First-principles data

With HSE06, we obtain for Tl2Ag2SeS (P4mm) (1 + 1 superlattice) a volume of 25.5 Å³ per atom. Calculations on ZrNbAl (P4/nmm) with PBEsol yield a volume of 18.9 Å³ per atom.